DFT results

- Mn$_{2}$PtGe (P4/mmm, No. 123), -3.6% [100] uniaxial strain, lateral dimensions fixed: HSE12 density of states within about 0.2 eV of the Fermi energy 0.282 states/eV per atom, spin polarisation near the Fermi level -5.41 %, largest on-site spin moment 4.371 μB, E(ε) − E(0) 11.92 meV/atom, σ (uniaxial, tension positive) -6.786 GPa